Calculated properties

Task: estimate the BEEF-vdW result for monoclinic CuO (remark: the same as without the splitting, since it is a metal in BEEF-vdW).
Answer: highest zone-centre mode frequency (LO/TO splitting included) 500 cm⁻¹